At the DFT (r2SCAN) level, Ba2Sb2O2Te3 [C2/m] shows a formation energy of -1.5 eV per atom.